DFT results

- Al2AsP in Ima2: HSE06 calculated VBM–CBM gap 1.94 eV
- O6ReW in P4/mmm: PBE density 6.973 g cm⁻³, average nearest-neighbor distance 1.899 Å, lattice parameter along the a axis 3.814 Å, lattice parameter c 7.631 Å, mean bond length between the Re site and its 6 nearest neighbours 1.900 Å
- AuSSbSe in Amm2, P = 0.5 GPa: PBE average volume per atom 22.4 Å³ per atom
- GaS in P63/mmc, NiAs-type before relaxation: PBE+D3(BJ) D(E) averaged from about 0.2 eV below to about 0.2 eV above EF 0.300 states/eV per atom, average electron speed at the Fermi level 7.514 10⁵ m/s, total energy with respect to the P-6m2 structure 208.5 meV atom⁻¹
- antifluorite Mg2Pb: AM05 longitudinal sound velocity vl (polycrystalline) 3.758 km/s, speed of sound (shear waves, polycrystal) 2.161 km/s, Debye temperature ΘD from the average sound velocity 237.8 K [experiment: Debye temperature 244 K (300 K)]
- Cd4Mg2Se3Te3 in P3m1: MACE-MPA-0+D3(BJ) (machine-learned potential) average volume per atom 31.2 Å³ per atom
- Ce2O3Y in P-3m1: PBEsol C44 124.2 GPa, Hill-averaged Poisson ratio 0.261, longitudinal sound velocity vl (polycrystalline) 5.981 km/s, speed of sound (shear waves, polycrystal) 3.403 km/s, Debye temperature ΘD from the average sound velocity 463.1 K
- MgCdZn2S4 in P3m1, -0.75% uniaxial strain along [11-20]: PBE lattice parameter along the a axis 3.972 Å, lattice parameter c 13.07 Å, density 3.696 g cm⁻³, average nearest-neighbor distance 2.394 Å, min. Zn–1NN distance 2.344 Å, longest Zn–X distance (X = first-shell neighbor) 2.408 Å
- Mo2NbS8Ta in Pm, under uniaxial strain of -3.6% in the [010] direction: rVV10 D(E) averaged from about 0.4 eV below to about 0.4 eV above EF 0.523 states/eV per atom, E_strain 15.36 meV atom⁻¹, axial stress under uniaxial loading (tensile positive) -7.283 GPa
- GeNi2Si in Pmn21, under biaxial strain of -2% in the (010) plane: vdW-DF-C09 average volume per atom 12.5 Å³ per atom
- Tm2FeCo3Ge4 in P-4m2: PBE (remark: 4f levels left out) calculated k-mesh bandgap (can be wider than the actual bandgap, values under 0.1 eV given as 0) 0.00 eV
- HfO8Zr3 in P-4m2, sheared by +3.6% between the [110] and [001] axes: HSE06@PBE calculated minimum direct band gap 6.196 eV
- Ga3InS4 in P3m1: LDA bulk modulus B0 38 GPa
- MnFe2Ni3 in C2/m: MEAM (force field) Hill shear modulus 67.95 GPa, VRH-averaged elastic modulus E 180.1 GPa, Hill-averaged Poisson ratio 0.326, longitudinal sound velocity vl (polycrystalline) 5.659 km/s, speed of sound (shear waves, polycrystal) 2.878 km/s, Debye temperature ΘD from the average sound velocity 424.7 K
- Ge3Si3N8 in R3: PBE+D3(BJ) (remark: doubtful) hole conductivity effective mass (directional harmonic mean) 1.528 mₑ
- TiSiC2 in P3m1: LDA hole conductivity effective mass (directional harmonic mean) 0.300 mₑ